First-principles data

formula & space group & system & theory & remark & result \\
\hline
rhombohedral La$_7$MgMn$_4$Fe$_3$O$_{24}$ & R3, no. 146 & - & r2SCAN+U & - & volume 11.9 Å3/atom \\
tetragonal BaCaH$_4$ & P4/nmm, no. 129 & - & r2SCAN meta-GGA & - & magnetization M 0.00 μB per atom \\
B27 iron monoboride & - & (210) surface plane & r2SCAN meta-GGA & on (210), next to B and Fe & r2SCAN dissociative adsorption energy of NH$_3$ (adjacent fragments) -1.33 eV \\
tetragonal Zn$_2$GaO$_3$F & P4$_1$, no. 76 & - & evGW0 & - & calculated electronic band gap 4.68 eV \\
tetragonal Mn$_{15}$FeV$_4$N$_{20}$ & P4/m, no. 83 & - & r2SCAN meta-GGA & - & formation energy per atom -0.67 eV per atom \\
tetragonal MoO(SO$_4$) & P4/n, no. 85 & (001) surface plane & r2SCAN meta-GGA & - & specific surface energy 0.70 J/m^2 \\
triclinic PbAcBi$_{11}$Sc$_{10}$TiO$_{36}$ & P1, no. 1 & - & r2SCAN meta-GGA & - & formation energy per atom -2.53 eV per atom \\
hexagonal Mo$_7$Al$_6$B$_{28}$ & P6/m, no. 175 & - & r2SCAN meta-GGA & - & density 5.27 g/cm^3; energy above the convex hull of competing phases 67 meV per atom; E$_{coh}$ per atom 5.91 eV per atom; density of states at the Fermi energy 0.25 per eV per atom \\
orthorhombic NiInHfTe$_2$ & Pmna, no. 53 & - & r2SCAN meta-GGA & - & density 7.66 g/cm^3; energy above the convex hull of competing phases 203 meV per atom; E$_{coh}$ per atom 4.08 eV per atom; density of states at the Fermi energy 0.46 per eV per atom \\
cubic Zr$_3$Zn$_3$N & Fd$\bar{3}$m, no. 227 & - & r2SCAN meta-GGA & - & G-modulus 87 GPa; elastic modulus (E) 216 GPa \\
tetragonal Th$_{13}$O$_{14}$Te$_{12}$ & I4/mmm, no. 139 & face: (1 1 14) & r2SCAN+rVV10 & - & area fraction of {1 1 14} facets in the Wulff shape 24 % \\
Cu2Au5 & C2/c & (101) surface & r2SCAN meta-GGA & - & specific surface energy 1.04 J/m^2 \\
trigonal MgTiTa$_2$N$_4$ & P$\bar{3}$m1, no. 164 & - & r2SCAN meta-GGA & the magnetic order is undecided & maximum on-site magnetic moment 0.08 μB; saturation magnetic polarisation J$_s$ 0.01 T; absolute value of the spin polarization at E$_F$ 22 %; energy advantage of parallel spin alignment over the best alternative arrangement 1 meV per magnetic atom \\
Nb11RuSi24 & C222 & - & DFT (PBEsol) & - & B$_0$ 190 GPa \\
orthorhombic ScMo$_3$B$_8$ & Fmmm, no. 69 & (021) surface plane & r2SCAN meta-GGA & - & specific surface energy 1.68 J/m^2 \\
tetragonal Ba$_2$GaHfO$_5$F & I4mm, no. 107 & (100) surface plane & r2SCAN meta-GGA & - & specific surface energy 1.27 J/m^2 \\
triclinic SnTaS$_3$ & P1, no. 1 & - & r2SCAN+rVV10 & - & formation energy per atom -0.92 eV per atom \\
trigonal RhTi$_4$Se$_8$ & P$\bar{3}$m1, no. 164 & - & r2SCAN meta-GGA & - & G-modulus 43 GPa; elastic modulus (E) 106 GPa \\
orthorhombic Sc$_3$TaO$_7$ & C222$_1$, no. 20 & (011) surface plane & r2SCAN meta-GGA & - & specific surface energy 0.81 J/m^2 \\
Ti8O15 & C2/m & - & r2SCAN meta-GGA & - & density 4.02 g/cm^3; energy above the convex hull of competing phases 13 meV per atom; E$_{coh}$ per atom 6.75 eV per atom; density of states at the Fermi energy 0.15 per eV per atom \\
hexagonal Zn$_2$ScGaO$_5$ & P6$_3$/mmc, no. 194 & - & r2SCAN meta-GGA & - & B$_0$ 177 GPa \\
trigonal SrMg$_2$Br$_6$ & P$\bar{3}$1m, no. 162 & - & r2SCAN meta-GGA & - & B$_0$ 31 GPa \\
monoclinic Na$_2$SrIn$_2$O$_5$ & C2/m, no. 12 & - & r2SCAN meta-GGA & - & magnetization M 0.00 μB per atom \\
monoclinic LuWN$_3$ & C2/c, no. 15 & - & r2SCAN meta-GGA & - & hydrogenic donor binding energy 129.5 meV; effective donor Bohr radius a$_D$ 3.9 Å; effective static dielectric constant seen by a point charge 14.6 \\